DFT results

Formula; Case; Functional; Remark; Core-level In 3d binding-energy shift (relative to its element's mean in the defect-free film) [eV]
amorphous InGaZnO4 of low density (5.53 g/cm³); "In atom (neighbours O at 2.15, 2.20, 2.23, 2.24 and 2.27 Å; H at 1.93 Å; nearest metal In at 3.15 Å; 1.93 Å from the defect) at interstitial H (charge -1; as H on metal; nearest metals In at 1.9 Å, In at 2.0 Å, In at 3.6 Å, In at 3.7 Å and In at 3.7 Å)"; LAK ΔSCF on r2SCAN geometries; "not checked against measurements; a learned potential made the glass; usually not the lowest form at this charge; without the cell's charged background, about 0.2 eV higher per unit of positive charge"; -0.19